Calculated properties

We ran r2SCAN molecular dynamics on one impact of a neutral 6.8 eV Xe atom on clean Pt(111) surface (approach at 45° from perpendicular, extrapolated incoming path passing two first-layer Pt atoms at 1.59 and 1.69 Å, target temperature 0 K) (remark: not checked against measurements; one trajectory, not a mean) and found that its reflected Xe kinetic energy is 3.93 eV, its retained energy fraction of reflected Xe is 57.7 %, its angle of reflection θ_r of Xe relative to the normal is 56 deg and its angle through which the reflected Xe projectile is deflected from its original direction is 80 deg.